Calculated properties

r2SCAN+rVV10 predicts that (0001)-oriented wurtzite Al0.67Sc0.33N between short-circuited titanium-terminated TiN(111) electrodes (8 cation planes thick, ordered alloy with zigzag chains of the rarer cation, rock-salt TiN strained to fit the film, abrupt single-domain model, with Ru in place of the metal of the electrode's first plane at its top interface, polarized toward the top interface, at the interface that the polarization points toward) (remark: not checked against measurements; the electrode is strained by up to 5.6%) has an areal density of contacts from the film's N to the electrode's Ru of 3.6 per nm², a shortest length of contacts from the film's N to the electrode's Ru of 2.30 Å, a mean length of contacts from the film's N to the electrode's Ru of 2.30 Å, an areal density of contacts from the film's Al to the electrode's Ru of 14.5 per nm², a shortest length of contacts from the film's Al to the electrode's Ru of 2.66 Å and a mean length of contacts from the film's Al to the electrode's Ru of 2.70 Å.